Formula & Space group & System & Theory & Remark & Result \\
\hline
beta-trisilicon tetranitride & - & Ge–vacancy complex ($\mathrm{Ge_{Si}}$–$\mathrm{V_{N}}$), charge -2, spin 1/2, on the N site with 3 Si at a mean 1.74 Å, about Cs symmetry, nucleus: N with 3 Si at 1.71 to 1.78 Å, 3.78 Å from the atom with the most spin, mean of 2 alike & r2SCAN on HSE06 geometries & in a test radical the isotropic part was over 25% off the all-electron value & ¹⁴N isotropic hyperfine coupling constant 15.4 MHz; axial part b of the ¹⁴N hyperfine interaction (A∥ = a$_{iso}$ + 2b) 1.58 MHz \\
quartz (silicon(IV) oxide) & P3$_2$21 & Sc substitutional on Si ($\mathrm{Sc_{Si}}$), net magnetization 2 μB (q = +1), 1 μB (q = 0), metastable geometry for q = +1 & HISS & the same atoms are lower as another defect; the carrier changes its orbital on the way; such barriers missed their lab check, and real ones can be far lower & non-radiative hole-capture barrier by Marcus theory, starting from charge state 0 0.04 eV \\